Computed values

Boltzmann equation in r2SCAN run on CaLaMgTaO6 (Pc) finished: ratio of coherence conductivity κc to total lattice thermal conductivity κL at 300 K (BTE with the r2SCAN functional) = 14.34 %, anisotropy factor κ_lat(max)/κ_lat(min) at T = 300 K from the BTE with the r2SCAN meta-GGA = 1.24, lattice contribution to the thermal conductivity along the least conducting axis at 300 K, calculated by solving the BTE with the r²SCAN functional = 2.98 W/m-K, average relative linewidth ⟨Γ/ω⟩ at 300 K from the r2SCAN phonon Boltzmann equation = 2.66 %, r2SCAN direction-averaged lattice thermal conductivity κL at 300 K = 3.37 W/m-K
Boltzmann equation in r2SCAN run on cobalt manganite (CoMn2O4) (I4_1/amd) finished: ratio of coherence conductivity κc to total lattice thermal conductivity κL at 300 K (BTE with the r2SCAN functional) = 3.16 %, average relative linewidth ⟨Γ/ω⟩ at 300 K from the r2SCAN phonon Boltzmann equation = 1.51 %
Boltzmann equation in r2SCAN+rVV10 run on In3GaSb4 (P-43m) finished: ratio of coherence conductivity κc to total lattice thermal conductivity κL at 300 K (BTE with the r2SCAN functional) = 0.94 %, anisotropy factor κ_lat(max)/κ_lat(min) at T = 300 K from the BTE with the r2SCAN meta-GGA = 1.00, lattice contribution to the thermal conductivity along the least conducting axis at 300 K, calculated by solving the BTE with the r²SCAN functional = 11.78 W/m-K, average relative linewidth ⟨Γ/ω⟩ at 300 K from the r2SCAN phonon Boltzmann equation = 0.83 %, r²SCAN+rVV10 κl,avg at T = 300 K = 11.8 W/m-K
Boltzmann equation in r2SCAN run on dolomite-type MgSn(BO3)2 finished: ratio of coherence conductivity κc to total lattice thermal conductivity κL at 300 K (BTE with the r2SCAN functional) = 1.57 %, anisotropy factor κ_lat(max)/κ_lat(min) at T = 300 K from the BTE with the r2SCAN meta-GGA = 1.45, κ_lat along the lowest-conductivity axis (T = 300 K, r²SCAN) = 12.2 W/m-K, average relative linewidth ⟨Γ/ω⟩ at 300 K from the r2SCAN phonon Boltzmann equation = 0.78 %, isotropic average of the lattice thermal conductivity tensor at 300 K (Boltzmann transport, r2SCAN meta-GGA) = 15.87 W/m-K